Computed values

formula; system; functional; remark; harmonic wavenumber [cm-1]
monoclinic hafnium dioxide; La_{Hf}-Si_{Hf}, charge -1, C1 symmetry, local vibrational mode: the 2nd highest of 3; HSE06 at r2SCAN's lattice; "its lab check passed, but had no case like this; the structure may be metastable in r2SCAN"; 888